DFT results

| Crystal | Method | Remark | Result |
|---|---|---|---|
| the reaction AlHF* → AlF* + H* on Al/Ir-terminated IrAl(110) | harmonic transition-state theory on RPBE//rev-vdW-DF2 | a bond is so stretched that an adsorbate may be little more than its pieces | log10 of the forward rate constant in s⁻¹ (200 °C) 12.2; log10 of the forward rate constant in s⁻¹ (300 °C) 12.4; log10 of the forward rate constant in s⁻¹ (400 °C) 12.5 |
| H interstitial in low-density amorphous InGaZnO4 (4.75 g/cm³) | r²SCAN + transition-state theory | a learned potential made the glass; the activation energy is too high, to judge by measurements | standard deviation over samples of the activation energy of the defect's diffusivity (charge +1, 100 to 400 °C) 0.21 eV |